DFT results

[DD-PBE0 on HSE06 geometries] baddeleyite-type HfO₂, Ca_Hf-N_O pair, charge +2, spin 1/2, on the O site with 3 Hf at a mean 2.08 Å, about C1 symmetry, nucleus: Hf with 7 O at 2.05 to 2.22 Å and 1 N at 2.60 Å, 2.6 Å from the atom with the most spin (remark: the isotropic part lacks core polarization): isotropic ¹⁷⁷Hf hyperfine coupling a = -2.60 MHz, axial ¹⁷⁷Hf hyperfine coupling b (A∥ = a + 2b) = 1.98 MHz